Calculated properties

Calculations on SiH₃Cl on the Si-precovered (16.9 atoms nm⁻²), Si-terminated tetragonal MoSi₂(112) surface (1.24 nm² cell) with rev-vdW-DF2 (remark: the surface itself rearranges; the layer rearranges into a lower form than its reference; the layer has a lower arrangement that the search missed) yield a Si-H bond length of the adsorbed species of 1.49 angstrom and a Si-Cl bond length of the adsorbed species of 2.08 angstrom.

With rev-vdW-DF2, we obtain for SiH₃Cl adsorbed on the (111) facet of NiSi₂ with Si as the terminating layer a Si-H bond length of the adsorbed species of 1.49 angstrom and a Si-Cl bond length of the adsorbed species of 2.08 angstrom.